Calculated properties

When Ga₃O₃(AsO₄) [R3m, no. 160] is calculated with r²SCAN, the closest As–O contact distance is 1.66 angstrom and the closest Ga–O contact distance is 1.87 angstrom.